Computed values

AMSET without the carriers' screening of phonons (r2SCAN's bands fitted to HSE06's, with spin-orbit coupling) predicts that GaAgTeS (Cc) (temperature: 900, bands: hse06, carriers: electrons, doping: 19) has a Fröhlich scattering fraction for electrons in the impurity-free crystal at 900 K of 90 %, an inverse electron lifetime due to polar phonons in the impurity-free crystal at 900 K of 76.5 per ps and an n-type Seebeck coefficient S (10¹⁹ cm⁻³, 900 K, AMSET) of -204 μV K⁻¹.
AMSET without the carriers' screening of phonons (r2SCAN's bands fitted to HSE06's, with spin-orbit coupling) predicts that AgCu2Sc3Se6 (C2/m) has a Fröhlich scattering fraction for electrons in the impurity-free crystal at 900 K of 98 %, a ratio of the maximum n-type power factor along the best axis to the worst-axis power factor at the same carrier concentration (AMSET, 900 K) of 7.2, a peak n-type thermoelectric power factor S²σ at 900 K along the most favorable axis, from AMSET of 28.3 μW/(cm K²), an n-type electrical conductivity from AMSET at a carrier density of 10¹⁹ cm⁻³ and T = 900 K of 8 S/cm and an electron mobility at n = 10¹⁹ cm⁻³ and 900 K (AMSET) of 5 cm²/(V s).
AMSET without the carriers' screening of phonons (r2SCAN's bands fitted to HSE06's, with spin-orbit coupling) gives MoGa2O6 (P42/mnm) a Fröhlich scattering fraction for electrons in the impurity-free crystal at 900 K of 99 %, a ratio of the maximum n-type power factor along the best axis to the worst-axis power factor at the same carrier concentration (AMSET, 900 K) of 4.2, a peak n-type thermoelectric power factor S²σ at 900 K along the most favorable axis, from AMSET of 5.6 μW/(cm K²), an n-type electrical conductivity from AMSET at a carrier density of 10¹⁹ cm⁻³ and T = 900 K of 6 S/cm and an electron mobility at n = 10¹⁹ cm⁻³ and 900 K (AMSET) of 4 cm²/(V s).
AMSET without the carriers' screening of phonons (r2SCAN's bands fitted to HSE06's, with spin-orbit coupling) gives magnesium polonide (F-43m) a Fröhlich scattering fraction for electrons in the impurity-free crystal at 900 K of 95 %, a ratio of the maximum n-type power factor along the best axis to the worst-axis power factor at the same carrier concentration (AMSET, 900 K) of 1.0, a peak n-type thermoelectric power factor S²σ at 900 K along the most favorable axis, from AMSET of 4.9 μW/(cm K²), an n-type electrical conductivity from AMSET at a carrier density of 10¹⁹ cm⁻³ and T = 900 K of 206 S/cm and an electron mobility at n = 10¹⁹ cm⁻³ and 900 K (AMSET) of 129 cm²/(V s).
AMSET without the carriers' screening of phonons (r2SCAN's bands fitted to HSE06's, with spin-orbit coupling) gives wurtzite cadmium telluride (P63mc) (temperature: 900, bands: hse06, carriers: electrons, doping: 19) a Fröhlich scattering fraction for electrons in the impurity-free crystal at 900 K of 94 %, an inverse electron lifetime due to polar phonons in the impurity-free crystal at 900 K of 96.5 per ps, an n-type electrical conductivity from AMSET at a carrier density of 10¹⁹ cm⁻³ and T = 900 K of 172 S/cm and an n-type Seebeck coefficient S (10¹⁹ cm⁻³, 900 K, AMSET) of -169 μV K⁻¹.
AMSET without the carriers' screening of phonons (r2SCAN's bands fitted to HSE06's, with spin-orbit coupling) predicts that rocksalt strontium telluride (Fm-3m) has a Fröhlich scattering fraction for electrons in the impurity-free crystal at 900 K of 96 %, a ratio of the maximum n-type power factor along the best axis to the worst-axis power factor at the same carrier concentration (AMSET, 900 K) of 1.0, a peak n-type thermoelectric power factor S²σ at 900 K along the most favorable axis, from AMSET of 13.3 μW/(cm K²), an n-type electrical conductivity from AMSET at a carrier density of 10¹⁹ cm⁻³ and T = 900 K of 19 S/cm and an electron mobility at n = 10¹⁹ cm⁻³ and 900 K (AMSET) of 12 cm²/(V s).
AMSET without the carriers' screening of phonons (r2SCAN's bands fitted to HSE06's, with spin-orbit coupling) gives Zn4SbTe2I (I-42m) (temperature: 900, bands: hse06, carriers: electrons, doping: 19) a Fröhlich scattering fraction for electrons in the impurity-free crystal at 900 K of 92 %, an inverse electron lifetime due to polar phonons in the impurity-free crystal at 900 K of 111.6 per ps, an n-type electrical conductivity from AMSET at a carrier density of 10¹⁹ cm⁻³ and T = 900 K of 118 S/cm and an n-type Seebeck coefficient S (10¹⁹ cm⁻³, 900 K, AMSET) of -199 μV K⁻¹.
AMSET without the carriers' screening of phonons (r2SCAN's bands fitted to HSE06's, with spin-orbit coupling) gives bismuth tetroxide (C2/c) a Fröhlich scattering fraction for electrons in the impurity-free crystal at 900 K of 91 %, a ratio of the maximum n-type power factor along the best axis to the worst-axis power factor at the same carrier concentration (AMSET, 900 K) of 1.9, a peak n-type thermoelectric power factor S²σ at 900 K along the most favorable axis, from AMSET of 5.2 μW/(cm K²), an n-type electrical conductivity from AMSET at a carrier density of 10¹⁹ cm⁻³ and T = 900 K of 5 S/cm and an electron mobility at n = 10¹⁹ cm⁻³ and 900 K (AMSET) of 3 cm²/(V s).
AMSET without the carriers' screening of phonons (r2SCAN's bands fitted to HSE06's, with spin-orbit coupling) gives GaPSe4 (P-42c) a Fröhlich scattering fraction for electrons in the impurity-free crystal at 900 K of 96 %, a ratio of the maximum n-type power factor along the best axis to the worst-axis power factor at the same carrier concentration (AMSET, 900 K) of 1.2, a peak n-type thermoelectric power factor S²σ at 900 K along the most favorable axis, from AMSET of 4.5 μW/(cm K²), an n-type electrical conductivity from AMSET at a carrier density of 10¹⁹ cm⁻³ and T = 900 K of 11 S/cm and an electron mobility at n = 10¹⁹ cm⁻³ and 900 K (AMSET) of 7 cm²/(V s).
AMSET without the carriers' screening of phonons (r2SCAN's bands fitted to HSE06's, with spin-orbit coupling) predicts that CdBa2AsP (Cmc21) has a Fröhlich scattering fraction for electrons in the impurity-free crystal at 900 K of 98 %, a ratio of the maximum n-type power factor along the best axis to the worst-axis power factor at the same carrier concentration (AMSET, 900 K) of 206.6, a peak n-type thermoelectric power factor S²σ at 900 K along the most favorable axis, from AMSET of 15.2 μW/(cm K²), an n-type electrical conductivity from AMSET at a carrier density of 10¹⁹ cm⁻³ and T = 900 K of 40 S/cm and an electron mobility at n = 10¹⁹ cm⁻³ and 900 K (AMSET) of 25 cm²/(V s).
AMSET without the carriers' screening of phonons (r2SCAN's bands fitted to HSE06's, with spin-orbit coupling) predicts that Sn3CsAs3 (Pnma) (temperature: 900, bands: hse06, carriers: electrons, doping: 19) has a Fröhlich scattering fraction for electrons in the impurity-free crystal at 900 K of 83 %, an inverse electron lifetime due to polar phonons in the impurity-free crystal at 900 K of 147.2 per ps and an n-type Seebeck coefficient S (10¹⁹ cm⁻³, 900 K, AMSET) of -422 μV K⁻¹.
AMSET without the carriers' screening of phonons (r2SCAN's bands fitted to HSE06's, with spin-orbit coupling) predicts that Ca2BiVO6 (Cmc21) has a Fröhlich scattering fraction for electrons in the impurity-free crystal at 900 K of 98 %, a ratio of the maximum n-type power factor along the best axis to the worst-axis power factor at the same carrier concentration (AMSET, 900 K) of 4.9, a peak n-type thermoelectric power factor S²σ at 900 K along the most favorable axis, from AMSET of 1.0 μW/(cm K²), an n-type electrical conductivity from AMSET at a carrier density of 10¹⁹ cm⁻³ and T = 900 K of 1 S/cm and an electron mobility at n = 10¹⁹ cm⁻³ and 900 K (AMSET) of 0.0 cm²/(V s).
AMSET without the carriers' screening of phonons (r2SCAN's bands fitted to HSE06's, with spin-orbit coupling) gives silver gallium telluride (Pna21) (temperature: 900, bands: hse06, carriers: electrons, doping: 19) a Fröhlich scattering fraction for electrons in the impurity-free crystal at 900 K of 89 %, an inverse electron lifetime due to polar phonons in the impurity-free crystal at 900 K of 45.9 per ps and an n-type Seebeck coefficient S (10¹⁹ cm⁻³, 900 K, AMSET) of -173 μV K⁻¹.
AMSET without the carriers' screening of phonons (r2SCAN's bands fitted to HSE06's, with spin-orbit coupling) predicts that SnPd3O8 (Pmn21) has a Fröhlich scattering fraction for electrons in the impurity-free crystal at 900 K of 77 %, a ratio of the maximum n-type power factor along the best axis to the worst-axis power factor at the same carrier concentration (AMSET, 900 K) of 184.3, a peak n-type thermoelectric power factor S²σ at 900 K along the most favorable axis, from AMSET of 52.0 μW/(cm K²), an n-type electrical conductivity from AMSET at a carrier density of 10¹⁹ cm⁻³ and T = 900 K of 4 S/cm and an electron mobility at n = 10¹⁹ cm⁻³ and 900 K (AMSET) of 3 cm²/(V s).
AMSET without the carriers' screening of phonons (r2SCAN's bands fitted to HSE06's, with spin-orbit coupling) gives SbS2 (C2/m) a Fröhlich scattering fraction for electrons in the impurity-free crystal at 900 K of 94 %, a ratio of the maximum n-type power factor along the best axis to the worst-axis power factor at the same carrier concentration (AMSET, 900 K) of 10.8, a peak n-type thermoelectric power factor S²σ at 900 K along the most favorable axis, from AMSET of 13.6 μW/(cm K²), an n-type electrical conductivity from AMSET at a carrier density of 10¹⁹ cm⁻³ and T = 900 K of 11 S/cm and an electron mobility at n = 10¹⁹ cm⁻³ and 900 K (AMSET) of 7 cm²/(V s).
AMSET without the carriers' screening of phonons (r2SCAN's bands fitted to HSE06's, with spin-orbit coupling) gives ordered Mg0.75Hg0.25Se (P-43m) a Fröhlich scattering fraction for electrons in the impurity-free crystal at 900 K of 97 %, a ratio of the maximum n-type power factor along the best axis to the worst-axis power factor at the same carrier concentration (AMSET, 900 K) of 1.0, a peak n-type thermoelectric power factor S²σ at 900 K along the most favorable axis, from AMSET of 3.4 μW/(cm K²), an n-type electrical conductivity from AMSET at a carrier density of 10¹⁹ cm⁻³ and T = 900 K of 52 S/cm and an electron mobility at n = 10¹⁹ cm⁻³ and 900 K (AMSET) of 32 cm²/(V s).